SnSi2O6 in C2
functional: revPBE+D3(BJ)
hole mass (harmonic mean over directions): 2.808 m_e

hexagonal GaN
functional: DFT-PBE
lowest optical phonon at the zone centre (negative if imaginary): 137.6 cm⁻¹
mean electronic relative permittivity: 5.991
experiment: electronic permittivity = 5.35 (hexagonal, 298 K)